Compound, Space group, System, Functional, Remark, Result
"strontium- and niobium-codoped HfO2, space group Pbcn (No. 60), cation-site fractions 3.12% Sr and 6.25% Nb", -, "0 GPa, Hf29Nb2SrO64 quasirandom supercell, single configuration", GGA-PBEsol, not checked against measurements, energy relative to the polar Pca21 phase 56.7 meV per formula unit
gas-phase ligand-exchange reaction Nb(CH3)3Cl2 + SiH3N(CH3)2 → Nb(N(CH3)2)(CH3)2Cl2 + SiH3CH3, -, -, CCSD(T)//ωB97X-D3(BJ), not checked against measurements, reaction enthalpy at 298 K -88.2 kJ/mol
HCOOH(ads) → HCOO(ads) + H(ads) on Me-amd-precovered (2.4 nm⁻²) Ru(10-15), -, "1.69 nm² cell, Me-amd: N,N'-dimethylacetamidinate", optB88-vdW//rev-vdW-DF2, not checked against measurements, reaction energy (each species adsorbed separately) -1.23 eV
InSb (F-43m) with Sn on 6.25% of the In sites (9.0×10²⁰ cm⁻³), -, "periodic array of neutral dopants, at the undoped r2SCAN+rVV10 lattice, no spin-orbit coupling", TASK on r2SCAN geometries, not checked against measurements; the sampled k-points may miss some valleys, Fermi level above the conduction band edge 1.033 eV
one P atom on defective freestanding ML 1H-WS2 (single S vacancy in the top plane), -, translocation transition state, r2SCAN+rVV10, bonds of the sheet break open; new bonds form within the sheet; a lower path may be missing, height above the sheet's mid-plane -0.20 Å; Bader charge of P 0.26 e; magnetic moment in the PAW sphere of P 0.00 μB; shortest distance from the guest P to the sheet's S 2.08 Å; shortest distance from the guest P to the sheet's W 2.18 Å; largest displacement of an atom of the sheet 1.13 Å
HZO, Pc, "defect pair of silicon incorporated on the hafnium sublattice and silicon incorporated on the hafnium sublattice, polar orthorhombic phase, Hf and Zr in alternate (001) planes, charge 0, C1 symmetry, local vibrational mode: the 3rd highest of 3 found about its light atoms, mostly of atoms other than the defect's Si and Si", RPBE at r2SCAN's lattice, "its lab check passed, but had no case like this; may lie within the host's longitudinal optical band", "harmonic wavenumber (96-site cell, one k-point) 789 cm-1"
wurtzite zinc(II) oxide, -, "defect pair of nitrogen incorporated on the oxygen sublattice and copper incorporated on the zinc sublattice, lowest-energy structure taken separately for each charge", DD-r2SCAN, not checked against measurements, transition level above valence band (+2/0) 1.02 eV; pressure coefficient of the transition level's height above the valence band (+2/0) -50 meV/GPa; pressure coefficient of the transition level's depth below the conduction band (+2/0) 66 meV/GPa
HF2⁻-induced Ge–Ge cleavage of GeH2(GeH3)-GeH3 in water (cluster model for Ge), -, "direct mechanism with no adduct intermediate, 6 additional explicit waters, etchant concentration 1 mol/L", ωB97M-V/SMD//B3LYP-D4, "this method missed its lab check; rough, as its top isn't a saddle; ωB97M-V's barriers for Ge and SiGe are far above those from measured etch rates", "Gibbs energy barrier at 25 °C (largest rise from the reactants or any minimum reached first) 153.0 kJ/mol; log10 of the Eyring rate per bond in s⁻¹ (25 °C, 1 mol/L of etchant) -14.0; log10 of the second-order Eyring rate constant per bond in L mol⁻¹ s⁻¹ (25 °C, dilute limit) -14.0"
P migration (outward) at IrSi(011) (Si termination), -, "cell axes with b < a < c, 1.3 P/nm², from the most stable site within the top 2.15 Å out to the most stable site on the surface", r2SCAN+rVV10 on rescaled rev-vdW-DF2 geometries, "not checked against measurements; a host atom moved far off its site; metastable, as a structure with a displaced host atom lies over 1 eV lower; a lower route may have been missed; the saddle leads to a state with a displaced host atom", overall barrier (without zero-point energy) 0.24 eV
the aqueous cleavage of the Si-Si bond of SiH(SiH3)(OH)-SiH3 (a cluster model of silicon) by OH⁻ with N(CH3)4⁺, -, "3 further explicit waters, etchant at 1 mol/L, its parts already together, associative path", LC-ωPBE-D3(BJ)/SMD//B3LYP-D4, this method missed its lab check, "Gibbs energy of the reactant complex relative to the separated reactants (25 °C) -18.5 kJ/mol; Gibbs energy of the first transition state relative to the separated reactants (Si-O forms and H transfer, 25 °C) 34.7 kJ/mol; Gibbs energy of the first intermediate relative to the separated reactants (adduct, 25 °C) 11.0 kJ/mol; Gibbs energy of the second transition state relative to the separated reactants (Si-Si breaks, 25 °C) 26.5 kJ/mol; Gibbs energy of the second intermediate relative to the separated reactants (with the bond broken and a new group on the center, 25 °C) 5.5 kJ/mol; Gibbs energy of the third transition state relative to the separated reactants (H transfer, 25 °C) 4.3 kJ/mol"
Zn-doped antipolar orthorhombic Pbca Hf0.5Zr0.5O2 with 3.12% Zn on the cation sites and 1.56% charge-compensating O vacancies on the O sites, -, "epitaxial constraint: polar phase (111), biaxial strain -2%, orientation of lowest energy for this phase, 1 SQS, Zr16Hf15ZnO63", DFT-LDA, not checked against measurements, shortest edge of the pseudocubic cell 4.941 Å; middle edge of the pseudocubic cell 4.996 Å; longest edge of the pseudocubic cell 5.153 Å
decomposition of adsorbed SiH3Cl to adsorbed SiH2Cl and adsorbed H on silicon-terminated TaSi2(10-12) with 11.8 preadsorbed silicon atoms per square nanometer, -, slab cell with a surface area of 1.53 nm², optB88-vdW//rev-vdW-DF2, the same calculation in rev-vdW-DF2 missed its lab check on clean surfaces' barriers, activation barrier from the adsorbed reactant 0.59 eV; reverse activation barrier from the separately adsorbed products 1.64 eV; energy of the transition state relative to the gas-phase reactant 0.10 eV
cleavage of the Si–N bond of the silicon nitride cluster model SiF3-NHSiH3 by HF in aqueous solution, -, "1 M etchant, 2 more waters treated explicitly, associative channel", DLPNO-CCSD(T)/CBS//B3LYP-D4 plus ωB97M-V/SMD solvation, "this method missed its lab check; the change with temperature is unreliable; rough, as its top isn't a saddle; ωB97M-V's Si-N barriers are far below those from measured etch rates", "log10 of the Eyring rate per bond in s⁻¹ (80 °C, 1 mol/L of etchant) 5.4"
wurtzite-type GaN with calcium substituted on 16.7% and tin on 16.7% of the cation sites, -, "stress-free, one Ga32Ca8Sn8N48 SQS, homogeneous ferroelectric reversal along the path through the layered-hexagonal nonpolar reference", r2SCAN+rVV10, -, mean travel of the anions relative to the cations 1.279 Å; effective charge of an anion over its travel -3.00 e
germanium-I, -, "defect pair of a substitutional carbon impurity and a substitutional bismuth impurity, lowest-energy structure taken separately for each charge", DD-r2SCAN, -, "relaxation volume (charge -1, Fermi level at the valence band top) -3.4 Å³; relaxation volume (charge -1, Fermi level at the conduction band bottom) -11.1 Å³; slope of the formation energy with tensile biaxial strain in the (001) plane (charge -1, Fermi level at the valence band top) 20 meV/%; slope of the formation energy with tensile strain under uniaxial stress along [110] (charge -1, Fermi level at the valence band top, minimum over orientations) -40 meV/%; slope of the formation energy with tensile strain under uniaxial stress along [110] (charge -1, Fermi level at the valence band top, maximum over orientations) 60 meV/%"
β-Si3N4(10-10) with 4.5 NH2 and 4.5 NH per nm², -, "etch step (*N)SiF3 + HF(g) → *NH + SiF4(g) (HF breaking the last Si-N back bond, with a neighbouring group of the surface as the proton's relay; once the site has reacted with 2 HF; the site also has a dative bond to *NH2), 1.32 nm² cell", HSE06-D3(BJ)//r2SCAN+rVV10 with a ωB97M-V cluster correction, not checked against measurements, "adsorption energy before reaction (negative if bound) -0.78 eV; reaction energy (from the separated reactants to the separated products) -0.31 eV; reaction energy (from the separated reactants to the adsorbed products, before desorption) -0.73 eV; desorption energy of the gaseous product 0.41 eV"
N_O point defect close to the interface of amorphous Al2O3 on amorphous InGaZnO4, -, 0.6 angstroms inside the InGaZnO4 (amorphous) from interface 2, TASK, one site in one model; one charge is only metastable; the glass itself may hold the carrier; includes a wider rearrangement of the stack; an unsure charge correction; the same calculation in HSE06 missed its lab check, transition level above valence band of amorphous InGaZnO4 (+2/+1) -0.70 eV
bare Cu(110) surface, -, "surface Cu atom (bonded to 7 Cu, and to N of the adsorbate; 0.1 Å above the adsorbate-free surface's top heavy atom; one of 2 alike) beside the adsorbed product of the step SiMe3(NMe2) → SiMe3* + NMe2*, θ = 0.93 nm⁻²", RPBE ΔSCF on r2SCAN+rVV10 geometries, "its lab check passed, but had no case like this; the product may have lower forms", "core-level Cu 2p3/2 binding energy (from the Fermi level, calibrated to one measured line) 932.33 eV; core-level Cu 2p3/2 binding-energy shift (relative to the substrate's own line) -0.48 eV"
amorphous HfO2 with a surface OH density of 6.7 nm⁻², -, "surface Hf atom (bonded to 7 O, and to Cl of the adsorbate; 3.3 Å below the adsorbate-free surface's top heavy atom) beside intact adsorbed SiMeCl3, θ = 0.84 nm⁻²", PBEsol ΔSCF on r2SCAN+rVV10 geometries, "its lab check passed, but had no case like this; one small patch, and a learned potential made the glass; its calibration, in a metal, may not carry over; at best metastable, as a reacted form is lower; a bond of the surface opens; less sure for a transition metal in a compound", "core-level Hf 4f7/2 binding energy (from the vacuum level of the adsorbate-free surface, calibrated to one measured line) 20.57 eV"
the reaction CH2CHCH* → CHCHCH* + H* on Si-terminated Mo5Si3(110), -, -, optB88-vdW//rev-vdW-DF2, not checked against measurements, reaction energy (each species adsorbed separately) -0.16 eV
amorphous GaZnO_x (Ga/Zn = 1/5), -, "Zn atom (bonded to 4 O; 2.69 Å from the defect) at an O vacancy holding one H (charge +1; as H on metal; the missing O was bonded to 5 Zn; nearest metals Zn at 1.9 Å, Zn at 2.3 Å, Zn at 2.3 Å, Zn at 2.4 Å and Zn at 2.7 Å)", r²SCAN, such values missed their lab check; a learned potential made the glass, quadrupole coupling C_Q of ⁶⁷Zn 37.0 MHz; field-gradient asymmetry η 0.38
a-InGaZnO (In:Ga:Zn = 1:2:1), -, "O atom (bonded to 2 Ga and 1 Zn; to 2 Ga and 2 Zn without the defect; 2.77 Å from the defect) at interstitial H (charge -1; as H on metal; nearest metals Ga at 1.6 Å, Zn at 2.2 Å, Zn at 2.6 Å, Ga at 3.1 Å and Ga at 3.2 Å)", r²SCAN, "not checked against measurements; a learned potential made the glass; usually not the lowest form at this charge; includes a lasting rearrangement of the glass; without the cell's charged background, about 0.2 eV higher per unit of positive charge; with the core hole its sign may differ", initial-state O 1s binding-energy shift (relative to its element's mean in the defect-free film) -0.41 eV; initial-state O 1s binding-energy shift (relative to the same atom without the defect) -0.56 eV
"ZnSe:As (F-43m, [As] = 1.4×10²¹ cm⁻³, 6.25% of the Se sublattice)", -, "regularly spaced neutral dopants, constrained to the pristine r2SCAN cell, no SO coupling", HSE06 on r2SCAN geometries, "this method missed its lab check; the mass is rough, as the band is strongly mixed", optical effective mass of the holes 0.665 m_e; unscreened plasma energy 1.69 eV
zinc-blende boron nitride, -, "silicon incorporated on the boron sublattice, charge 0, spin 1/2, about C3v symmetry, nucleus: Si with 4 N at 1.68 to 1.69 Å, part of the defect and with the most spin", DD-PBE0 on HSE06 geometries, this charge is never the stable one; the cell is far too small for this state, net spin on the atom (in its Voronoi cell) 0.042 electrons